Formula  Space group  System  Functional  Typical distance from Cu to the nearest Cu [Å]  Typical distance from Cu to the nearest Al [Å]  Typical distance from Al to the nearest Al [Å]
CuAl  C2/m  randomly placed Cu vacancies, 3.0 per 100 lattice sites, or 6% of the Cu sites  PBEsol  2.53  2.47  2.84